MACE-MPA-0 (machine-learned potential) gives Cr8V3Ti [P-4m2, tetragonal] a mixing enthalpy with respect to Fd-3m TiCr2 and Fd-3m VCr2 of -9.468 meV atom⁻¹.